DFT results

Formula & Case & Functional & Remark & a$_{iso}$(⁴⁵Sc) [MHz] & (A$_∥$ − a$_{iso}$)/2 for the ⁴⁵Sc nucleus [MHz] \\
\hline
baddeleyite-type HfO$_2$ & scandium on the hafnium site paired with sulfur on the oxygen site (ScHf–SO), charge 0, spin 1/2, on the O site with 3 Hf at a mean 2.08 Å, about C1 symmetry, nucleus: Sc with 6 O at 2.06 to 2.39 Å and 1 S at 2.41 Å, part of the defect, 2.41 Å from the atom with the most spin & hybrid DFT (HSE06) & transition-metal guests' couplings missed their lab check; this charge is never the stable one & 11.3 & 4.83 \\